Simulation summary

compound	symmetry	case	theory	Sb Mössbauer shift δ (w.r.t. InSb) [mm/s]	Mössbauer quadrupole coupling of antimony [mm/s]	electric field gradient (EFG) V_zz at antimony nuclei [×10²¹ V/m²]	η of the EFG at Sb
MgZr₅Sb₃	P6₃/mcm	121Sb Mössbauer effect	DFT (r2SCAN)	2.07	1.45	-3.31	0.47
Sc6SbSe3	P21/m	121Sb Mössbauer spectrum	DFT (r2SCAN)	1.83	4.56	-10.4	0.27